Computed values

crystal & symmetry & case & theory & remark & result \\
\hline
MgSc2Fe & P4/mmm & under biaxial strain of -1% in the (001) plane & hybrid DFT (HSE06) & doubtful & mean Fermi speed 3.483 10⁵ m/s \\
Sc2VSi2 & C2/m & - & DFT-PBE & - & maximum atom-resolved spin moment 0.000 Bohr magnetons \\
Mn5Fe3 & Cmmm & - & MACE-MPA-0 (machine-learned potential) & - & Voigt–Reuss–Hill shear modulus 92.24 GPa; Hill-averaged Young's modulus 231.2 GPa; Voigt-Reuss-Hill Poisson ratio ν_VRH 0.253; longitudinal sound velocity v_l (polycrystalline) 5.733 km/s; speed of sound (shear waves, polycrystal) 3.295 km/s; Debye temperature from elastic constants 492.8 K \\
FeCo5 & Cmmm & - & PBEsol+DMFT & - & largest long-lived d-shell local moment in the paramagnetic state 1.756 Bohr magnetons; maximum instantaneous local moment of a d shell 2.364 Bohr magnetons; quasiparticle mass enhancement 2.424 \\
Sr2AuAsO6 & C2/m & -0.75% biaxial strain in the (010) plane & LMBJ & doubtful & reciprocal of the direction-averaged inverse hole effective mass 3.127 m0 \\
wolframite-type MgWO4 & P2/c & ε_[010] = -1.5%, uniaxial & SCAN & doubtful & reciprocal of the direction-averaged inverse hole effective mass 3.997 m0 \\
Hg6Cu & R-3m & - & AM05 & - & volume 21.9 Å^3/atom \\
Hf3ZrO8 & P-42m & - & SCAN+rVV10 & - & computed min. direct gap 5.040 eV \\
MoMnAs & P-43m & -0.75% uniaxial strain along [110] & DFT (r2SCAN) & - & ρ_calc 8.173 g/cm^3; average nearest-neighbour interatomic distance 2.430 Å; shortest Mn nearest-neighbour distance 2.370 Å; distance from Mn to its farthest first-shell neighbor 2.544 Å; average lateral strain 0.249 % \\
InAlB2N4 & I-42m & - & MACE-MPA-0 (machine-learned potential) & - & c44 120.9 GPa; Voigt-Reuss-Hill Poisson ratio ν_VRH 0.290; calculated Vickers hardness (empirical relation) 16.58 GPa; longitudinal sound velocity v_l (polycrystalline) 8.662 km/s; speed of sound (shear waves, polycrystal) 4.711 km/s; Debye temperature from elastic constants 746.6 K \\
CaIr2Sn7 & I4/mmm & - & r2SCAN+rVV10+SOC & - & ΔH_f -0.30 eV per atom \\
Ag9Cu & C2/m & at 16 GPa & DFT (r2SCAN) & - & density of states N(E) averaged over approximately E_F ± 0.2 eV 0.226 states/eV per atom \\